Simulation summary

We ran r²SCAN+rVV10 on monoclinic La6AsP2Te3 in C2/m and found that its average La Bader charge is 1.60 e, its average As Bader charge is -1.79 e, its average P Bader charge is -1.89 e and its average Te Bader charge is -1.34 e.
When tetragonal Ba2LaFe3O8 in P4/mmm is calculated with r²SCAN+U, the average Ba Bader charge is 1.56 e, the average La Bader charge is 2.14 e, the average Fe Bader charge is 1.80 e and the average O Bader charge is -1.33 e.
We ran r2SCAN meta-GGA on tetragonal SrBi2O4 in I41 and found that its average Sr Bader charge is 1.66 e, its average Bi Bader charge is 1.77 e and its average O Bader charge is -1.30 e.
We ran r2SCAN meta-GGA on Sc12Fe6Bi in Im-3 and found that its average Sc Bader charge is 1.19 e, its average Fe Bader charge is -1.95 e and its average Bi Bader charge is -2.13 e.
We ran r2SCAN meta-GGA on tetragonal Gd2Sc2Tl2O in I4/mmm and found that its average Gd Bader charge is 1.51 e, its average Sc Bader charge is 1.51 e, its average Tl Bader charge is -2.25 e and its average O Bader charge is -1.53 e.
When CoPdPt3 in C2/m is calculated with r2SCAN meta-GGA, the average Co Bader charge is 0.68 e, the average Pd Bader charge is -0.01 e and the average Pt Bader charge is -0.22 e.
When orthorhombic Ni2Cu3Ga in Cmcm is calculated with r2SCAN meta-GGA, the average Ni Bader charge is -0.16 e, the average Cu Bader charge is 0.01 e and the average Ga Bader charge is 0.30 e.
When trigonal VCrGeC in P-3m1 is calculated with r2SCAN meta-GGA, the average V Bader charge is 1.28 e, the average Cr Bader charge is 1.11 e, the average Ge Bader charge is -0.70 e and the average C Bader charge is -1.69 e.
We ran r2SCAN meta-GGA on orthorhombic Nb12RuSn3 in Pmmm and found that its average Nb Bader charge is 0.39 e, its average Ru Bader charge is -1.62 e and its average Sn Bader charge is -1.00 e.
We ran r2SCAN meta-GGA on BaPd3As2 in C2/m and found that its average Ba Bader charge is 1.28 e, its average Pd Bader charge is -0.20 e and its average As Bader charge is -0.34 e.
We ran r2SCAN meta-GGA on orthorhombic V3Cr3B4 in Amm2 and found that its average V Bader charge is 0.90 e, its average Cr Bader charge is 0.61 e and its average B Bader charge is -1.13 e.
We ran r2SCAN meta-GGA on orthorhombic CaPtInGa in Cmc21 and found that its average Ca Bader charge is 1.39 e, its average Pt Bader charge is -1.58 e, its average In Bader charge is 0.12 e and its average Ga Bader charge is 0.06 e.